Calculated properties

Σ = 13 (510) molybdenum grain boundary with C inserted in cavity 1 and a second C in place of the tightly packed Mo atom by HSE06 (our DFT code, on a learned potential's structure, coarse mesh) → segregation energy per defect -1.71 eV, boundary energy -0.0100 J/m²
substitutional Sn on Si site 1 (3 Ti and 3 Si neighbors) in layer 1 of the a-Ti0.50Si0.50/Si interface (sample 11) by r²SCAN (our DFT code, unrelaxed) → segregation energy from the bulk -0.46 eV, shift of the electron barrier -0.006 eV
a Σ9(114) grain boundary in Mo with S for its roomy atom by HSE06 (VASP, on a learned potential's structure, coarse mesh) → segregation energy per defect -1.57 eV, boundary energy 1.15 J/m²
substitutional arsenic dopant at the a-Ti0.50(Si,Ge)0.50-on-Si0.5Ge0.5 contact (wide sample 4, atomic layer 5, Si site 1, neighbouring atoms: 3 Ge and 1 Si) by HSE06 + spin-orbit coupling → segregation energy from the bulk -0.6 eV, shift of the electron barrier -0.339 eV
Σ5(210) iridium grain boundary with sulfur occupying interstitial position 1 by r²SCAN (our DFT code, on a learned potential's structure, mesh ang: 32, spin orbit: True) → segregation energy per defect -1.66 eV, boundary energy 0.0400 J/m²
oxygen on Ni(111), after 30 L of O2 at 400 K by kinetic Monte Carlo on r²SCAN (VASP) → oxygen coverage 0.39 ML
Si migration along the Si⁰-Si³⁺-O path at the Si(001)/SiO2 interface (model A, entry 14, Si-Si bond length 2.34 Å, Si-O-Si bond angle 138°) by r²SCAN (CP2K, on a learned potential's structure, mesh: 2) → formation energy relative to the atom in crystalline Si 4.06 eV
F hopping along Si³⁺-O-Si⁴⁺ at a Si(111)/SiO2 interface, model B (across 22: Si-O-Si 137°) at -2.4% strain with charge -1 by HSE06 (VASP, on relaxed structures) → formation energy relative to the atom in crystalline Si and a host with the same charge -2.08 eV